Computed values

amorphous InGaZnO4 cooled from the melt at 3 K/ps, Ga atom (bonded to 4 O; to 5 O without the defect; 3.31 Å from the defect) at an O vacancy holding one H (charge +1; as H on metal; the missing O was bonded to 1 In, 1 Ga and 2 Zn; nearest metals Zn at 1.7 Å, Zn at 1.8 Å, Ga at 2.1 Å, In at 3.0 Å and Zn at 3.2 Å) by DFT (r2SCAN) (remark: not checked against measurements; a learned potential made the glass; includes a lasting rearrangement of the glass; without the cell's charged background, about 0.2 eV higher per unit of positive charge; with the core hole its sign may differ) → Ga 1s binding energy shift without final-state effects, relative to the Ga average in the defect-free film -0.18 eV, change in the atom's initial-state Ga 1s binding energy on introducing the defect -0.21 eV